First-principles data

LuCd, (110) film, about 13 Å thick, with In for the outermost Cd by WC => density of states within about 0.2 eV of the Fermi level 0.929 states/eV per atom
Pt4NiCu5 in C2/m by r2SCAN => density of states within about 0.2 eV of the Fermi level 0.593 states/eV per atom, spin polarisation near the Fermi level -29.75 %, largest spin moment on one atom 0.935 μB
GaAlAs₂ (gallium aluminum arsenide) in P-3m1, No. 164 by PBEsol => density of states within about 0.2 eV of the Fermi level 0.366 states/eV per atom, mean Fermi velocity 7.179 10⁵ m/s
Cs₂TaBr₆ (cesium tantalum bromide) in Fm-3m, No. 225, (110) facet, 15.1 Å film by HSE06 (remark: doubtful: the cells may be in different spin or electronic states, so their differences needn't come from the stated change) => density of states within about 0.2 eV of the Fermi level 0.560 states/eV per atom
intermetallic Rh₄Al in I4/m, No. 87, (110) facet, 12.6 Å film by PBEsol => density of states within about 0.2 eV of the Fermi level 1.222 states/eV per atom
CeRuSi₃ (cerium ruthenium silicide) in I4mm, No. 107, (100) facet, 10.4 Å film by HSE06 => density of states within about 0.2 eV of the Fermi level 0.401 states/eV per atom
Co4Ga3Ge in P4/mmm, (110) surface, 8.0 Å film by HSE06 => density of states within about 0.2 eV of the Fermi level 0.231 states/eV per atom, spin polarisation near the Fermi level 7.54 %, largest spin moment on one atom 1.808 μB
LuAgSn in P63mc by PBEsol => density of states within about 0.2 eV of the Fermi level 0.169 states/eV per atom
Rb2CoF4 in I4/mmm, (001) surface, 20.5 Å film by r2SCAN => density of states within about 0.2 eV of the Fermi level 0.616 states/eV per atom, spin polarisation near the Fermi level -100 %, largest spin moment on one atom 2.749 μB
intermetallic ScPd₂In₂ in P-3m1, No. 164, (10-10) facet, 11.8 Å film by PBEsol => density of states within about 0.2 eV of the Fermi level 0.555 states/eV per atom
intermetallic SrMgAg₂In₂ in P-3m1, No. 164, (11-20) facet, 9.4 Å film by N12 (remark: doubtful) => density of states within about 0.2 eV of the Fermi level 0.582 states/eV per atom
intermetallic Ti₃Ru₄Al in I4/mmm, No. 139, (100) facet, 10.7 Å film by r²SCAN+D3(BJ)-ATM => density of states within about 0.2 eV of the Fermi level 0.548 states/eV per atom
Mg5Cu, (10-10) film, about 9 Å thick ({11-20} on the underlying hexagonal axes), with Zn for the outermost Mg by HSE06 (remark: doubtful) => density of states within about 0.2 eV of the Fermi level 0.347 states/eV per atom
intermetallic LaRuIn₄ in Pmma, No. 51, (001) facet, 7.4 Å film by HSE06 => density of states within about 0.2 eV of the Fermi level 0.599 states/eV per atom
intermetallic Ru₂Pt₃ in R-3m, No. 166, (10-11) facet, 9.4 Å film by r²SCAN+SOC => density of states within about 0.2 eV of the Fermi level 1.220 states/eV per atom
intermetallic PdAu₃Cu₂In₃ in P-62m, No. 189, (10-10) facet, 13.2 Å film by vdW-DF3-opt1 (remark: doubtful) => density of states within about 0.2 eV of the Fermi level 0.323 states/eV per atom